When gaseous IrMeF3⁺ (singlet, cation of: trifluoro(methyl)iridium) is calculated with ωB97X-D3(BJ), the Hirshfeld charge on the Ir atom is 0.89 e, the Hirshfeld charge on the methyl ligand is 0.25 e and the Hirshfeld charge on each F atom is -0.05 e. We ran PBEsol ΔSCF on r2SCAN+rVV10 geometries on an O atom (in ClMoO2; bonded to Mo, and to La of the surface; one of 2 alike) of the adsorbed product of the step MoO2Cl2 → MoO2Cl* + Cl* on clean h-La₂O₃(0001) surface (coverage 0.83 per nm²) (remark: its lab check passed, but had no case like this; the substrate's O line converged slowly; the product may have lower forms; a little less sure, as it converged slowly) and found that its core-level O 1s binding-energy shift (relative to the substrate's own line) is 1.03 eV. We ran r2SCAN+rVV10 on a 2-atom W cluster on Ru(0001), with a full layer of H in fcc hollows (lowest form found, including any reaction with the surface) (remark: it reacts with the surface, and a lower structure may well be missing) and found that its shortest W-W distance within the cluster is 2.55 Å, its shortest distance to a surface H atom is 1.75 Å, its net Bader charge on the cluster is 2.19 e, its net Hirshfeld spin moment on the cluster is 0.0 μB and its adhesion energy against the free cluster frozen in this shape (positive if bound) is 9.48 eV. When the reaction 3 RuSi(s) + Ru(acac)2(CO)2(g) → 3 SiO2(s) + 4 Ru(s) + 17/2 C(s) + 7/2 CH4(g) (acac: acetylacetonate) is calculated with rev-vdW-DF2 (remark: this method missed its lab check, putting depositions too far uphill), the electronic reaction energy is -14.03 eV, the reaction free energy with each gas at 1 bar (200 °C) is -14.71 eV, the reaction free energy with each gas at 1 bar (300 °C) is -14.82 eV and the reaction free energy with each gas at 1 bar (400 °C) is -14.90 eV. We ran PBEsol on HSE06 geometries on a Bᵢ center in monoclinic HfO₂ (charge 0, spin 1/2, about C1 symmetry, nucleus: Hf with 7 O at 2.04 to 2.24 Å, 3.22 Å from the atom with the most spin) (remark: hardly checked against measurements for such a metal; this charge is never the stable one; the orbital term is left out, and may be large; the isotropic part lacks core polarization) and found that its isotropic ¹⁷⁷Hf hyperfine coupling a is 24.0 MHz and its axial ¹⁷⁷Hf hyperfine coupling b (A∥ = a + 2b) is 1.09 MHz. We ran detailed balance with unit sticking on r2SCAN+rVV10//rev-vdW-DF2 on cyclo[C(CH₂CH₃)CH₂CH₂CH₂CH₂CH]* on Mo(110) (remark: the same calculation in rev-vdW-DF2 missed its lab check on binding energies) and found that its log10 of the desorption rate constant in s⁻¹ (200 °C) is -1.9, its log10 of the desorption rate constant in s⁻¹ (300 °C) is 1.6 and its log10 of the desorption rate constant in s⁻¹ (400 °C) is 4.1. We ran DFT (r2SCAN) on Mg on Ga's site with added H near the interface of amorphous SiO₂ on amorphous InGaZnO₄ (model 2) (3.9 Å into the amorphous InGaZnO4 from interface 1) (remark: one site in one model; not checked against measurements) and found that its binding energy (positive if bound) relative to a free H atom (charge +1 before and after) is 3.78 eV, its binding energy (positive if bound) relative to a free H atom (charge 0 before and after) is 4.63 eV, its binding energy (positive if bound) relative to a free H atom (Fermi level at the VBM of amorphous InGaZnO4) is 4.24 eV, its binding energy (positive if bound) relative to a free H atom (Fermi level at mid-gap of amorphous InGaZnO4) is 4.29 eV and its binding energy (positive if bound) relative to a free H atom (Fermi level at the CBM of amorphous InGaZnO4) is 3.53 eV. We ran DFT (r2SCAN) on a Ga atom (bonded to 4 O; 3.46 Å from the defect) at interstitial H (charge -1; as a hydroxyl; nearest metals Zn at 2.3 Å, Ga at 2.3 Å, In at 2.6 Å, In at 2.8 Å and In at 2.8 Å) in low-density amorphous InGaZnO₄ (4.75 g/cm³) (remark: such values missed their lab check; a learned potential made the glass; it may ionize in a larger cell; metals trap two of the electrons, and in HSE06 such forms are almost never as stable as charge +1; includes a lasting rearrangement of the glass) and found that its quadrupole coupling C_Q of ⁷¹Ga is 25.7 MHz and its field-gradient asymmetry η is 0.31. When a free-standing 1 nm diameter [100] nanowire of Ir (Fm-3m) (21 atoms per repeat, 300 K, current along the wire) is calculated with PBEsol on rescaled r2SCAN geometries (remark: not checked against measurements), the ballistic conductance (Fermi level shifted by -0.2 eV) is 12.3 G₀, the ballistic conductance (Fermi level shifted by -0.1 eV) is 12.4 G₀, the ballistic conductance (Fermi level shifted by +0.1 eV) is 6.91 G₀ and the ballistic conductance (Fermi level shifted by +0.2 eV) is 7.24 G₀. We ran RPBE//rev-vdW-DF2 on H₂O(ads) on Si-terminated t-MoSi₂(112) (O precoverage = 7.3 nm⁻²) (1.24 nm² cell) (remark: the same calculation in rev-vdW-DF2 missed its lab check on clean surfaces; the surface itself rearranges; the layer rearranges into a lower form than its reference; the layer has a lower arrangement that the search missed; may include a further rebuilding of the surface) and found that its adsorption energy (negative if bound) is -0.32 eV and its change in adsorption energy from the clean surface (positive if weaker) is -0.19 eV. When the gas-phase reaction MoOF₄ + HI → MoOF₃I + HF is calculated with transition-state theory with Eckart tunneling on PBE0-D3(BJ)//ωB97X-D3(BJ) (remark: the same calculation in ωB97M-V missed its lab check on rates; part of the path wasn't followed, so the barrier may be higher), the log10 of the rate constant in cm³ molecule⁻¹ s⁻¹ (100 °C, high-pressure limit) is -20.5, the log10 of the rate constant in cm³ molecule⁻¹ s⁻¹ (200 °C, high-pressure limit) is -19.0, the log10 of the rate constant in cm³ molecule⁻¹ s⁻¹ (300 °C, high-pressure limit) is -17.9 and the log10 of the rate constant in cm³ molecule⁻¹ s⁻¹ (400 °C, high-pressure limit) is -17.1. We ran r2SCAN+rVV10 on the reaction [C2H5O]* + Ru(EtCp)2 → EtCp* + [C2H5O]Ru(EtCp) (Ru(EtCp)2 = bis(ethylcyclopentadienyl)ruthenium) at a full inhibitor layer of ethanol (bound by EtOH + OH* → C2H5O* + H2O; 5.4 per nm²) on amorphous Al2O3 with 7.2 OH per nm² (1.11 nm² cell) (remark: not checked against measurements; from a constrained structure, not a true saddle; one patch of a glass that a learned potential made; the slab has a lower form) and found that its transition-state energy (relative to the separated reactants) is 4.16 eV and its activation barrier (from the adsorbed state) is 4.92 eV. When c-[CH₂CH₂CH₂CH₂CH₂] adsorbed on Mo₃Si(110) with Si termination is calculated with r2SCAN+rVV10//rev-vdW-DF2 (remark: the same calculation in rev-vdW-DF2 missed its lab check), the adsorption energy (negative if bound) is -0.52 eV and the formation energy (against CH4(g) and H2(g)) is 3.41 eV. We ran rev-vdW-DF2 on SiH₃* on Ni–Si-terminated NiSi(111) with 1.9 preadsorbed Cp groups per nm² (1.54 nm² cell) and found that its net Bader charge on the adsorbate is -0.08 e, its work function change on adsorption is 0.24 eV and its highest harmonic wavenumber of the adsorbate is 2124 cm-1. We ran PBE0-D3(BJ)//ωB97X-D3(BJ) on the gas-phase ion-pair formation e⁻ + SiMe3Et → SiMe2Et⁺ + CH3⁻ + e⁻ (remark: not checked against measurements) and found that its thermochemical threshold energy at 0 K is 10.01 eV. When an N dangling bond (backed by two Ga and one Al) near the interface of Si3N4 on the polar faces of Al0.25Ga0.75N (1.0 Å into the Al0.25Ga0.75N from interface 2, the N face, (000-1), of Al0.25Ga0.75N against Si3N4, Fermi level at the VBM of Al0.25Ga0.75N, against H2 molecules) is calculated with hybrid DFT (HSE06) (remark: one site in one model; the defect moves or rebonds away from this site; not checked against measurements), the formation energy from the H-passivated site (charge +1) is -0.15 eV and the formation energy from the H-passivated site (charge -1) is 3.04 eV. We ran B2GP-PLYP-D3(BJ)//ωB97X-D3(BJ) on the gas-phase ion-pair formation e⁻ + PH2Ph → PH2⁻ + Ph⁺ + e⁻ (remark: not checked against measurements) and found that its thermochemical threshold energy at 0 K is 10.55 eV. We ran ωB97X-D3(BJ) on gaseous InMe3⁻ (doublet, anion of: trimethylindium (TMIn)) and found that its Hirshfeld charge on the In atom is 0.09 e, its Hirshfeld charge on each methyl ligand is -0.36 e, its Hirshfeld spin population on the In atom is 0.75 and its Hirshfeld spin population on each methyl ligand is 0.08. When a loss peak (mostly the antisymmetric Si-H stretch of SiH2 bonded to Ge and Si) in the infrared difference spectrum (after less before, reacting groups only, field normal to the surface, 20 cm-1 line width) of the step SiH2* → SiH* + H* (bridging neighbouring atoms of two dimers in one row (Si and Ge)) on 2×1 Si(001) surface (clean except at the reaction site) (2.4 nm² cell) is calculated with r2SCAN+rVV10 (remark: the product may have lower forms), the harmonic wavenumber is 2179 cm-1. We ran hybrid DFT (HSE06) on HfO₂ in the monoclinic P21/c phase with cation-site fractions of 12.5% Y and 6.25% Si and a compensating O-site vacancy fraction of 3.12% (stress-free, one quasi-random Hf26Y4Si2O62 cell) (remark: not checked against measurements) and found that its mean optical permittivity is 4.04. When surface decomposition of SiH₂F* to SiHF* + H* on the Si termination of NiSi₂(111) is calculated with optB88-vdW//rev-vdW-DF2 (remark: not checked against measurements), the reaction energy (each species adsorbed separately) is 0.08 eV. We ran hybrid DFT (HSE06) on interstitial H in amorphous Ga-Zn oxide (Ga:Zn = 2:1) (mean over 10 sites with 1 Ga + 1 Zn around the hydroxyl's O, Fermi level at the conduction band minimum, against ½H2) (remark: a learned potential made the glass; not checked against measurements) and found that its formation energy (charge +1) is -0.13 eV. When a Zn atom (neighbours O at 1.87, 1.95, 1.96 and 1.97 Å; nearest metal Zn at 3.02 Å) in amorphous GaZnO_x (Ga/Zn = 1/1) (defect-free, quenched sample 1) is calculated with HSE06 ΔSCF on r2SCAN geometries (remark: not checked against measurements; a learned potential made the glass), the core-level Zn 2p binding-energy shift (relative to its element's mean in the defect-free film) is -0.37 eV. We ran HSE06 ΔSCF on r2SCAN+rVV10 geometries on a Zr atom (in C6H17N2OZr; bonded to 2 N and O, and to 2 O of the surface) of the adsorbed product of the step O-Zr(NEtMe)3* + H2O → O-Zr(NEtMe)2(OH)* + HNEtMe (earlier: Zr(NEtMe)4 binds at O-H and loses NEtMe as HNEtMe) on hydroxylated (-111) surface of monoclinic ZrO₂ with 4.5 bridging OH groups per nm² (coverage 0.75 per nm²) (remark: not checked against measurements; the product may have lower forms; less sure for a transition metal in a compound) and found that its core-level Zr 3d5/2 binding-energy shift (relative to Zr bonded to 4 N in gaseous Zr(NEtMe)4) is 0.44 eV. We ran PBE0-D4//rev-vdW-DF2 on solid Ir(C6H10)(C5H5) (C6H10 has SMILES C=C(C)C(=C)C) (molecular crystal, space group P21/c, 4 formula units per primitive cell, hypothetical packing copied from the Co analogue) (remark: the same calculation in rev-vdW-DF2 missed its lab check on differences between like compounds) and found that its static sublimation energy (no vibrations) is 87.1 kJ/mol, its sublimation enthalpy at 298 K is 81.7 kJ/mol and its D4 dispersion part of the static sublimation energy is 91.4 kJ/mol. When near-interface oxygen vacancy in a-ZrO₂/a-Al₂O₃ (0.9 Å into the amorphous Al2O3 from interface 1, at a site bonded to 2 Al + 1 Zr) is calculated with hybrid DFT (HSE06) (remark: one site in one model; includes a wider rearrangement of the stack; not converged with the cell's size; a lower structure may be missing; this method missed its lab check; includes rebonding), the mass-weighted displacement ΔQ between the charge states (+2/0) is 14.5 amu^½ Å. We ran DFT (r2SCAN) on ZrO₂ in the monoclinic P21/c phase with cation-site fractions of 6.25% Al and 3.12% Si and a compensating O-site vacancy fraction of 1.56% (stress-free, one quasi-random Zr29Al2SiO63 cell) (remark: not checked against measurements) and found that its shortest edge of the pseudocubic cell is 5.135 Å, its middle edge of the pseudocubic cell is 5.143 Å and its longest edge of the pseudocubic cell is 5.368 Å. We ran rev-vdW-DF2//r2SCAN+rVV10 on the reaction [C4H10O3P]* + Mo(cht)(CO)3 → [C4H10O3P]Mo(cht)(CO)2* + CO (Mo(cht)(CO)3 = tricarbonyl(cycloheptatriene)molybdenum) at a full inhibitor layer of butylphosphonic acid (bound by BuPO3H2 + OH* → PC4H10O3* + H2O; 3.4 per nm²) on a-SiO₂ with a surface OH coverage of 4.1 per nm² (1.45 nm² cell) (remark: not checked against measurements; a spectator ligand has slipped on or left its metal; an unconfirmed saddle; one patch of a glass that a learned potential made; the slab has a lower form) and found that its transition-state energy (relative to the separated reactants) is 1.24 eV and its activation barrier (from the adsorbed state) is 1.93 eV. We ran r2SCAN+rVV10 on Ga₂Cl₆ on the bare copper (111) surface (coverage 1.14 per nm², intact) (remark: partly dissociated, with a bond stretched by over 18%; at best metastable, as a reacted form is lower in r2SCAN+rVV10) and found that its net Bader charge on the adsorbate is -0.88 e and its work function change on adsorption is 0.37 eV. When an O atom (bonded to 2 In and 1 Ga; to 2 In and 2 Ga without the defect; 1.57 Å from the defect) at an O vacancy holding two H (charge +2; as one H on metal and a hydroxyl; the missing O was bonded to 1 In and 2 Ga; nearest metals In at 2.0 Å, Ga at 2.2 Å, Ga at 2.2 Å, Ga at 3.2 Å and In at 3.3 Å) in amorphous InGaO_x (In/Ga = 1/1) is calculated with LAK on r2SCAN geometries (remark: such values missed their lab check; a learned potential made the glass; the structure isn't a minimum in HSE06), the quadrupole coupling C_Q of ¹⁷O is 3.08 MHz. When the ligand transfer O* + SF4 → O-SF3* + F*, which hands F to a top Co atom (originally bonded to 5 O) on pristine CoO(100) surface (1.42 nm² cell) is calculated with rev-vdW-DF2//r2SCAN+rVV10 (remark: not checked against measurements; a higher saddle may lie on the way), the transition-state energy (relative to the separated reactants) is -0.82 eV and the reverse barrier is 0.44 eV. We ran hybrid DFT (HSE06) on α-ZrSb₂ (r2SCAN structure, axes c < a < b) and found that its mean Fermi velocity is 4.65 ×10⁵ m/s.